First-principles data

[HSE06 hybrid DFT] wurtzite AlN (P63mc), Si on Al's site next to Zr on Al's site, charge 0, spin 1, about C1 symmetry, nucleus: Al with 4 N at 1.89 to 1.94 Å, 2.8 Å from the atom with the most spin (remark: the isotropic part lacks core polarization): smallest-magnitude principal value of the ²⁷Al hyperfine tensor = 1.09 MHz, intermediate-magnitude principal value of the ²⁷Al hyperfine tensor = -3.30 MHz, largest-magnitude principal value of the ²⁷Al hyperfine tensor = -6.43 MHz
[r2SCAN meta-GGA] CuZn(111) surface (Pm3̄m, #221), 16.9 Å slab, relaxed in the 1×1 cell, cut between atomic planes 0.84 Å apart, with Zn outermost on one side and Cu on the other, on the side cut with Zn outermost, for the Cu atom 0.70 Å below the outermost atom (remark: may depend on the slab's thickness): out-of-plane displacement Δz from the bulk site (positive outward) = -0.05 Å, displacement parallel to the surface from the ideal bulk site = 0.00 Å, net Bader charge = -0.32 e, shortest Cu-Zn interatomic distance = 2.459 Å
[HSE06 hybrid DFT] monoclinic hafnium dioxide (P2₁/c, #14), V_O-Ca_Hf pair, on the O site with 3 Hf neighbours at a mean 2.08 Å, net spin 0 μB at charge +2 and 1 μB at charge +1, in a metastable form at charge +1 (remark: one charge is never the lowest (negative U); such energies were too low in their lab check): vertical transition energy for radiative electron capture, initial charge state +2 = 0.68 eV, vertical photoionization energy for electron emission from charge state +1 = 3.00 eV
[HSE06 ΔSCF on r²SCAN+rVV10 geometries] amorphous Ta₂O₅ surface with OH at an areal density of 4.7 nm⁻², C atom (in C4H10Al; bonded to 3 H and C; C-C 1.53 Å) of the adsorbed product of the step O-H* + AlEt3 → O-AlEt2* + C2H6, coverage 0.79 per nm² (remark: not checked against measurements; one small patch, and a learned potential made the glass; the surface is metastable, as it has a lower form; the product may have lower forms): C 1s core-level shift with respect to C bound to 3 H and one C in gas-phase triethylaluminum = -1.13 eV